{"compound": "Zn3PbSe4", "space_group": "Pm-3m", "method": "r²SCAN", "remark": "doubtful: the cell and its end members may not have kept one structure", "mixing enthalpy with respect to Fm-3m PbSe and Fm-3m ZnSe [meV atom⁻¹]": 144.0}